According to DFT (r2SCAN), VBSbO (P4/nmm) (on the lattice of VBAsO) has a reflectance at 589 nm of 46.40 %, a refractive index at 589 nm of 3.112, an extinction coefficient at 589 nm of 2.513, a refractive index at 193 nm of 1.202 and an extinction coefficient at 193 nm of 1.927.
According to DFT-LDA, W2RuPt (P4/mmm) (on the lattice of W2RuNi) (remark: doubtful) has a density of states within about 0.2 eV of the Fermi level of 0.426 states/eV per atom.
At the r2SCAN+rVV10 level, Bi2Ge3S3Te3 (R3m) shows an energy of formation of -0.16 eV per atom.
At the SevenNet-l3i5 (machine-learned potential) level, B4NP2As (Pmm2) (remark: doubtful: it relaxed to a cell whose proportions differ from the given one's by over 8%) shows a lowest optical phonon at the zone centre (negative if imaginary) of -588.4 cm⁻¹.
According to MACE-MPA-0 (machine-learned potential), AgCu2O4 (P-1) (P-1 order with 50% unlike pairs) (remark: doubtful: it relaxed to a cell whose proportions differ from the given one's by over 8%) has a volume of 13.1 Å³ per atom.
At the SevenNet-l3i5 (machine-learned potential) level, SrYZn2Ga2 (P-3m1) (remark: without LO-TO splitting) shows a top optical phonon of 182 cm⁻¹.
According to hybrid DFT (HSE06), K4CuP2 (R-3m) has a largest spin moment on one atom of 0.187 μB.
At the evGW0@r2SCAN level, Ba2MnZnO2SeS (P3m1) (spins ferromagnetic) shows a theoretical band gap of 2.09 eV.
At the DFT (PBEsol) level, InPS2Se2 (P1) shows a shear modulus (Hill average) of 11.69 GPa, a Young's modulus (Hill average) of 29.41 GPa, a Poisson's ratio (Hill average) of 0.258, a longitudinal speed of sound in a polycrystal of 3.003 km/s and a transverse speed of sound in a polycrystal of 1.715 km/s.
At the DFT (r2SCAN) level, Pr2Hf2O5S2 (I4/mmm) (remark: doubtful: it includes the strain energy of another functional's geometry) shows an energy of formation of -3.53 eV per atom.
According to r2SCAN+D3(BJ), CuSnZn2O4 (Imm2) (remark: doubtful: it includes the strain energy of another functional's geometry) has an energy of formation of -1.06 eV per atom.
According to HISS+SOC, Hf2Ge (I4/mcm) (+1.6% biaxial strain in the (110) plane, other dimensions held) (remark: doubtful) has a density of states within about 0.2 eV of the Fermi level of 0.345 states/eV per atom.
At the hybrid DFT (HSE06) level, titanium oxyfluoride (Cmmm) (on the lattice of NbOF2) shows a theoretical smallest direct gap of 3.217 eV.
According to DFT (PBEsol), Ti2GaC (R3m) (+2% uniaxial strain along [1-100]) has a volume of 13.5 Å³ per atom.
According to PBE+U, Gd3Ni6Ge2 (Im-3m) has an energy of formation of -0.52 eV per atom.
At the HSE06+D3(BJ) level, AgNCO (Cm) (remark: doubtful: it includes the strain energy of another functional's geometry) shows an energy relative to the P21/m order of 36.95 meV/atom.